formula; symmetry; case; expt.; functional; remark; hole conductivity effective mass (directional harmonic mean) [m₀]
cubic zinc selenide; -; +2.4% equibiaxial strain in (001); unstrained ZnSe (zincblende, F-43m): hole mass 0.6 m_e; LDA (VWN); -; 0.186
Li4NaF5; I4/mmm; -; -; PBE+D4; doubtful; 2.342